CaZrO<sub>3</sub>, film with its surfaces parallel to the (010) planes, thickness ≈ 10 Å, indices referred to the ordered cell, Mg substituted for the outermost Ca; DFT-HSE06; calculated smallest valence-to-conduction band gap at the same k-point 4.124 eV
MgZn<sub>2</sub>SeTe<sub>2</sub> [P3m1, #156]; DFT-HSE06; calculated largest gap near E<sub>F</sub> 1.533 eV; calculated gap between the highest occupied and lowest unoccupied levels 1.533 eV